Calculated properties

At the PBEsol level, GeNi2Pd2Si3 (No. 6) shows a mean nearest-neighbour (NN) distance of nickel for a coordination number of 10 of 2.577 angstrom and a mean nearest-neighbour (NN) distance of palladium for a coordination number of 10 of 2.592 angstrom. At the PBEsol level, CoNiPt6Si8 (No. 8) shows a mean nearest-neighbour (NN) distance of nickel for a coordination number of 10 of 2.588 angstrom and a mean nearest-neighbour (NN) distance of cobalt for a coordination number of 10 of 2.563 angstrom. At the PBE level, Co2Fe3NiSn6 (No. 65) shows a mean nearest-neighbour (NN) distance of nickel for a coordination number of 10 of 2.642 angstrom.